DFT results

1. a-InGaZnO₄ with 6.9 OH/nm², reaction O-Si(OEt)3* + H2O → O-Si(OH)(OEt)2* + EtOH (co-reactant's ligand exchange; following O-H* + Si(OEt)4 → O-Si(OEt)3* + EtOH; the grafted Si is bonded to one O of the surface), A = 1.16 nm² per surface cell: transition-state theory on RPBE//r2SCAN+rVV10 (remark: r2SCAN+rVV10 missed its lab check on barriers; one patch of a glass that a learned potential made; the barrier may be largely the molecule's release from another site) log10 of the rate in s⁻¹ per unoccupied site for gas-phase reactant at 1 Torr crossing the barrier at 100 °C -14.2, log10 of the rate in s⁻¹ per unoccupied site for gas-phase reactant at 1 Torr crossing the barrier at 200 °C -11.1, log10 of the rate in s⁻¹ per unoccupied site for gas-phase reactant at 1 Torr crossing the barrier at 300 °C -9.0, log10 of the rate in s⁻¹ per unoccupied site for gas-phase reactant at 1 Torr crossing the barrier at 400 °C -7.5
2. CHF3 adsorbed on α-cristobalite SiO2(101) with 4.9 single silanols per nm², coverage 0.61 per nm², intact: RPBE-D3//r2SCAN+rVV10 (remark: the same calculation in r2SCAN+rVV10 missed its lab check) adsorbate binding energy E_b (more negative = stronger binding) -0.22 eV
3. gaseous TeOF, name: fluorooxotellurium: r2SCAN-D4//ωB97X-D3(BJ) (remark: not checked against measurements) IP_vert 9.47 eV, adiabatic IE 9.47 eV, vertical electron affinity (VEA) 1.56 eV, first VDE of the corresponding monoanion 1.84 eV
4. 4-atom Ta cluster on a free-standing MoS₂ monolayer with 1/16 of the top-layer S atoms removed, lowest-energy isomer identified, without surface reaction: HSE06+D3(BJ)//r2SCAN+rVV10 (remark: the same calculation in r2SCAN+rVV10 missed its lab check; rests on an intact structure that is metastable against reacting with the surface; the flat form isn't level) average energy per atom needed to remove all atoms of the cluster from the surface to vacuum as free atoms 6.10 eV
5. AlH(CH₃O)(a) → Al(CH₃O)(a) + H(a) on the Al-terminated (110) face of Al₃Ta: RPBE//rev-vdW-DF2 (remark: this method puts whole depositions too far uphill) Δ_rE for separately adsorbed species 0.85 eV
6. the reaction SiClI2* → SiI2* + Cl* on Si-terminated NbSi2(10-12): optB88-vdW//rev-vdW-DF2 (remark: not checked against measurements; the surface itself rearranges) Δ_rE for separately adsorbed species -0.30 eV
7. ordered Hf₀.₅Zr₀.₅O₂ (P1̄), substitutional La on the Hf site, ordered alloy, under the most favorable growth conditions for the defect, Δμ_La = -8.08 eV and Δμ_Hf = -9.21 eV relative to the elemental phases: r2SCAN with HSE06 band edges (remark: not checked against measurements) ΔE_f(q = +1) with the Fermi energy at the VBM 2.42 eV, ΔE_f(q = -1) with the Fermi energy at the VBM 3.96 eV, defect formation energy at mid-gap 1.27 eV
8. amorphous In-Ga-Zn oxide (In:Ga:Zn = 1:1:2), In atom (with a share of the trapped electrons; neighbours O at 2.12, 2.20, 2.26, 2.28 and 2.32 Å; nearest metal Ga at 2.93 Å; 3.22 Å from the defect) at interstitial H (charge -1; as a hydroxyl; nearest metals Zn at 2.3 Å, In at 2.5 Å, In at 2.8 Å, Zn at 2.8 Å and Ga at 3.1 Å): r²SCAN (remark: a learned potential made the glass; it may ionize in a larger cell; metals trap two of the electrons, and in HSE06 such forms are almost never as stable as charge +1; includes a lasting rearrangement of the glass) change in atomic-sphere s occupancy Δn_s (same atom, with the defect minus without) 0.08
9. aqueous-phase complex formation step [ZrF₃(H₂O)₅]⁺ + F⁻ ⇄ [ZrF₄(H₂O)₄] + H₂O: ωB97M-V/SMD//B3LYP-D4 with 12 explicit outer waters (remark: this method missed its lab check; the method's mean absolute error on like measurements is 1.8 log units) log K for binding at 25 °C 6.8, standard reaction Gibbs energy at 25 °C -38.9 kJ/mol
10. Ti₂AlN (P6₃/mmc), substitutional Si on the Ti site: r²SCAN (remark: not checked against measurements) E_sol(Si), μ_Si = E_bulk(Si), μ_Ti = E_bulk(Ti) 3.90 eV
11. thermal ALD of Rh on Rh(111) from Rh(Me-amd)(CO)2, then SiH4, doses: 10 Pa for 2 s then 100 Pa for 10 s, with 5 s purges, Me-amd: N,N'-dimethylacetamidinate: a mean-field microkinetic model on RPBE//rev-vdW-DF2 (worse than guessing on published processes) (remark: this model missed its lab check; the model has no sink for the precursor's carbon, so any that stays limits growth; unlimited, CVD-like growth from an endless supply of gas, with solid Rh3Si4 favoured) net number of Rh atoms deposited per unit area per cycle at 100 °C 0.93 atoms/nm²
12. zincblende AlAs, substitutional Ru on the Al site, charge state +1: PBEsol onsite force constant Φ_ii of the ruthenium atom along any direction 16.3 eV/Å²